First-principles data

a Ge dangling bond (backed by two Ge and one O) near the interface of GeO2 on Ge(001), 0.9 Å into the Ge from interface 1, total charge 0, reaction: Ge-H + H′2 → Ge-H′ + HH′ by HISS (remark: one path at one site in one model; an end point may not be fully relaxed; more than one step, with one saddle converged; not checked against measurements) -> forward barrier height 2.85 eV, Ea,rev 3.00 eV
ordinary oxygen site in the vicinity of the interface of amorphous HfO₂ on amorphous InGa₃Zn₂O₈, 1.4 Å into the amorphous InGa3Zn2O8 from interface 1, total charge +1, reaction: O-H → H on another O, sought towards the channel's middle by HISS (remark: one path at one site in one model; not checked against measurements) -> forward barrier height 0.19 eV
O vacancy near the interface of amorphous HfO₂ on single-layer WSe₂, 2.0 Å into the amorphous HfO2 from interface 1, total charge +1, reaction: H in the O vacancy → the vacancy + H on a nearby anion by r²SCAN+rVV10 (remark: one path at one site in one model; not checked against measurements) -> forward barrier height 2.70 eV, Ea,rev 0.41 eV, reaction energy (negative = exothermic) 2.29 eV
V_O near the interface of SiO₂ on Si₀.₇₅Ge₀.₂₅(001), Si₀.₇₅Ge₀.₂₅ lattice-matched in plane to Si, 5.7 Å into the amorphous SiO2 from interface 1, total charge 0, reaction: Si-Si + H2 → Si-H + H-Si by HISS (remark: one path at one site in one model; not checked against measurements) -> forward barrier height 1.80 eV, Ea,rev 3.99 eV, reaction energy (negative = exothermic) -2.19 eV